| Formula | System | Theory | Remark | Result |
|---|---|---|---|---|
| α-cristobalite SiO2(101) surface with 4.9 single silanol groups per nm² | band of the rock of CH3 bonded to C (mixed with the C-C stretch of CH2 bonded to C and Si; skeletal bend at Si bonded to C, two Cl and O; the lower in wavenumber of 2 such; one mode per cell) at the reacting site after the step O-H* + Si(nPr)Cl3 → O-Si(nPr)Cl2* + HCl, supercell cross-section 1.6 nm² | rev-vdW-DF2 | not checked against measurements; the product may have lower forms | per-cell infrared absorption intensity for light polarized normal to the surface 0.0 km/mol |
| AlN(10-10) fully covered with Al–NH2 and N–H groups (one adsorbate per top-layer Al or N) | band of the symmetric N-H stretch of NH2 bonded to Al (one mode per cell) at the reacting site after the step N-H* + Hf(NEtMe)4 → N-Hf(NEtMe)3* + HNEtMe, supercell cross-section 0.9 nm² | DFT (PBEsol) | not checked against measurements; the product may have lower forms | per-cell infrared absorption intensity for light polarized normal to the surface 7.0 km/mol |
| H-saturated Ge(100)-2×1 (two H per dimer, one on each Ge) | band of the rock of CH3 bonded to N (the 3rd highest in wavenumber of 3 such; 6 modes per cell) at the reacting site after the step Ge-H* + Hf(NMe2)4 → Ge-Hf(NMe2)3* + HNMe2, supercell cross-section 1.3 nm² | DFT (PBEsol) | not checked against measurements; the product may have lower forms | per-cell infrared absorption intensity for light polarized normal to the surface 0.8 km/mol |
| hydroxylated α-Al2O3(0001) (15.3 bridging OH/nm²) | band of the bend of OH bonded to two Al (the lower in wavenumber of 2 such; 2 modes per cell) at the reacting site before the step O-H* + Hf(OMe)4 → O-Hf(OMe)3* + MeOH, supercell cross-section 1.4 nm² | r2SCAN+rVV10 | not checked against measurements; less sure, as it couples to atoms that were held | per-cell infrared absorption intensity for light polarized normal to the surface 2.5 km/mol |
| amorphous Si3N4 with 4.3 NH2 and 4.3 NH per nm² | band of the Si-N stretch of NH2 bonded to Si (mixed with the motion of the slab's own bonds; wag of NH2 bonded to Si; 6 modes per cell), 1.2 nm² cell | DFT (PBEsol) | not checked against measurements; one small patch, and a learned potential made the glass; rough, from few k-points | IR intensity per cell summed over both in-plane directions 450 km/mol |
| bare Si(001) slab with the (2×1) reconstruction | band of the antisymmetric Ge-H stretch of GeH3 bonded to Si (2 modes per cell) at the reacting site after the step GeH4(g) → GeH3* + H* (at the two atoms of one dimer (bare Si and bare Si)), supercell cross-section 2.4 nm² | DFT (PBEsol) | not checked against measurements; the product may have lower forms; rough, from few k-points | IR intensity per cell summed over both in-plane directions 220 km/mol |
| (-111) facet of monoclinic HfO2 hydroxylated to 2.3 terminal and 2.3 bridging OH sites per nm² | band of the bend of OH bonded to Hf (one mode per cell) at the reacting site before the step OH* + CF3COOH → O2CCF3* + H2O, supercell cross-section 1.3 nm² | rev-vdW-DF2 | not checked against measurements | per-cell infrared absorption intensity for light polarized normal to the surface 23 km/mol |
| clean Si0.25Ge0.75(001)-2×1 | band of the Si-H stretch of SiH3 bonded to Si (the higher in wavenumber of 2 such; one mode per cell) at the reacting site after the step Si2H6(g) → Si2H5* + H* (at the two atoms of one dimer (bare Si and bare Si)), supercell cross-section 2.5 nm² | DFT (PBEsol) | not checked against measurements; the product may have lower forms; rough, from few k-points | IR intensity per cell summed over both in-plane directions 7.7 km/mol |